Calculated properties

GGA-PBEsol gives Sr2AgSn3 (Cm) an electronic DOS in a window of about ±0.2 eV centered on the Fermi energy of 0.512 states/eV per atom, an orientationally averaged unscreened plasma frequency of 3.115 eV and a direction-averaged ρλ of 23.89 10⁻¹⁶ Ω m².
HISS predicts that In2GaAsSb2 (P-4m2) (at 8 GPa) has a mean atomic volume of 27.0 A^3/atom.
r²SCAN+rVV10 gives La2AlTe (P4/mmm) an electronic DOS in a window of about ±0.2 eV centered on the Fermi energy of 0.792 states/eV per atom and an average band velocity magnitude at EF of 3.370 10⁵ m/s.
GGA-PBEsol gives Sr2ScNbO6 (Fm-3m) (on the lattice of Ba2ScNbO6) a lowest q = 0 optical phonon frequency ν_opt (minus sign if imaginary) of -139.1 1/cm.
r²SCAN+D3(BJ) gives POCl (P4/nmm) a calculated smallest direct gap of 1.921 eV.
PBEsol+DMFT predicts that YCo4Ga (F-43m) has a largest local d moment surviving at long times in the paramagnet of 0.651 Bohr magnetons, an instantaneous d-shell moment (maximum over sites) of 1.552 Bohr magnetons and a quasiparticle mass enhancement factor m*/mb of 2.098.
r²SCAN predicts that Al3B4N7 (R3m) (at 2.5 GPa) has a mean atomic volume of 7.8 A^3/atom.
PET-MAD-S 1.6+D3(BJ) (machine-learned potential) predicts that CsRb2MgBr5 (Immm) (-1.5% biaxial strain in the (100) plane) has a mean atomic volume of 35.5 A^3/atom.
GLLB-SC predicts that wurtzite-kesterite silver zinc tin sulfide has a calculated energy band gap of 1.82 eV.
SOGGA gives K2S2O5 (P21/m) (remark: without LO-TO splitting) a highest Γ-point phonon frequency of 1130 1/cm.
PET-MAD-S 1.6 (machine-learned potential) predicts that ScGaAl2N4 (P4mm) has a Voigt–Reuss–Hill shear modulus of 171.1 GPa, a Young's modulus (Voigt–Reuss–Hill average) of 411.8 GPa, a C11 of 507.2 GPa, a C12 of 47.08 GPa, a C13 of 149.9 GPa and a C33 of 375.3 GPa.
HSE predicts that Cu3Au-type Pt3In (+0.8% biaxial strain in the (111) plane) has an electronic DOS in a window of about ±0.2 eV centered on the Fermi energy of 0.578 states/eV per atom, an average band velocity magnitude at EF of 4.956 10⁵ m/s, a total energy per atom referenced to zero strain of 2.112 meV atom⁻¹ and an average in-plane stress (σxx + σyy)/2 (tensile > 0) of 2.555 GPa.
r²SCAN gives ordered ZnS0.2Te0.8 (Imm2) a conduction-band effective mass of 0.14 mₑ.
PBEsol+DMFT predicts that TiInSb (P4/nmm) has a largest local d moment surviving at long times in the paramagnet of 0.357 Bohr magnetons, an instantaneous d-shell moment (maximum over sites) of 1.694 Bohr magnetons and a quasiparticle mass enhancement factor m*/mb of 1.274.
EV93 predicts that Y2Sc2AlN5 (R3m) has a conduction-band effective mass of 0.26 mₑ.
SevenNet-l3i5+D3(BJ) (machine-learned potential) predicts that AlInNb2O8 (P2) has a Voigt–Reuss–Hill shear modulus of 61.06 GPa, a Young's modulus (Voigt–Reuss–Hill average) of 165.1 GPa, a largest normal-mode wavenumber at the simulation cell's Brillouin-zone center of 800.1 1/cm, an energy of mixing ΔE_mix (reference states: InNbO4 and AlNbO4, both in space group P2/c) of 28.21 meV atom⁻¹, a Poisson's ratio (Voigt–Reuss–Hill average) of 0.352 and a longitudinal wave velocity of the polycrystalline aggregate of 6.935 km/s.